Simulation summary

r2SCAN gives Sr₅TaN₄F₂ [Amm2, orthorhombic] an average Bader volume of Sr of 19.2 Å3, an average Bader volume of Ta of 12.9 Å3, an average Bader volume of N of 20.0 Å3 and an average Bader volume of F of 15.4 Å3.
r2SCAN gives La3MgAg4 [P4/mmm] an average Bader volume of La of 24.7 Å3, an average Bader volume of Mg of 7.8 Å3 and an average Bader volume of Ag of 30.2 Å3.
r2SCAN predicts that KNaSeO₄ [I-4, tetragonal] has an average Bader volume of K of 22.0 Å3, an average Bader volume of Na of 9.5 Å3, an average Bader volume of Se of 8.6 Å3 and an average Bader volume of O of 20.6 Å3.
r2SCAN+U gives Cs₇Fe₂O₈ [P2₁/c, monoclinic] an average Bader volume of Cs of 34.2 Å3, an average Bader volume of Fe of 8.7 Å3 and an average Bader volume of O of 17.8 Å3.